formula	symmetry	system	method	remark	result
intermetallic YZn$_{2}$Ga$_{2}$	#69	-	r2SCAN	-	density of electronic states g(E) within roughly 0.4 eV on either side of the Fermi level 0.242 states/eV per atom
Hf$_{3}$CN$_{2}$	#123	neutral N vacancy (site 1 of 3), simulation box of 48 atoms	r2SCAN	-	mean outward displacement of first-shell atoms from the defect site 0.040 angstrom; maximum atomic displacement in the host lattice 0.081 angstrom
AgCuIn2Se4	I-42m	-	HLE16	-	effective mass of electrons 0.13 m₀
intermetallic Ca$_{2}$Pt$_{4}$ZnSn$_{3}$	#115	neutral Sn vacancy (4-fold site), supercell size: 30 atoms, reference: pure elements	MACE-MPA-0 (machine-learned potential)	-	defect formation energy 2.31 eV
SiC$_{2}$N$_{4}$	#224	Mo incorporated on the Si sublattice, 1 in every 8 substituted	r2SCAN	-	net magnetic moment of the simulation cell (spin only) 2 Bohr magnetons
TiMnIrSn	F-43m	(110) surface, 4.4 Å film	r2SCAN	doubtful	surface energy γ 1.11 J/m2
SbBO$_{3}$	-	Zn incorporated on the Sb sublattice in a sheet, 1 in every 6 substituted	HSE06	-	ΔE$_{sub}$ 1.97 eV
Ru$_{3}$Co$_{3}$Ge$_{2}$Si	#189	-	HISS	doubtful: the cell isn't fully relaxed	density of electronic states g(E) within roughly 0.4 eV on either side of the Fermi level 0.231 states/eV per atom; spin polarization near the Fermi level 7.60 %; largest single-site spin moment (m$_{max}$) 2.191 Bohr magnetons
Zr3MoAl2N2	P3m1	-	PBEsol	-	density of electronic states g(E) within roughly 0.4 eV on either side of the Fermi level 0.433 states/eV per atom
RbInW$_{2}$O$_{8}$ (rubidium indium tungsten oxide)	#164	-	PBEsol	-	calculated widest gap in the density of states around E$_{F}$ 4.629 eV; calculated energy separation between the highest filled and lowest empty states 4.629 eV
ordered Mg$_{0.4}$Zn$_{0.6}$S$_{0.2}$Te$_{0.8}$	#160	-	PBEsol	-	θ$_{D}$ from the mean sound velocity 227.1 K
SbFeO$_{2}$F$_{2}$	#15	Ge incorporated on the Sb sublattice, 1 in every 6 substituted	HSE06	-	calculated widest gap in the density of states around E$_{F}$ 1.675 eV; calculated energy separation between the highest filled and lowest empty states 0.068 eV; net magnetic moment of the simulation cell (spin only) 0.999 Bohr magnetons; largest single-site spin moment (m$_{max}$) 4.294 Bohr magnetons